Computed values

* Ru5Nb3Ta2 (No. 10), lead substituting for tantalum (Pb_Ta), 1 in every 6 substituted: DFT (PBEsol) substitution energy 2.0 eV
* PdCo6 (No. 139): DFT (PBEsol) elastic constant C13 200.7 GPa, elastic constant C33 295.3 GPa, elastic constant C44 153.1 GPa, largest spin moment on one atom 1.742 μB, Poisson's ratio (Hill average) 0.304, longitudinal speed of sound in a polycrystal 6.154 km/s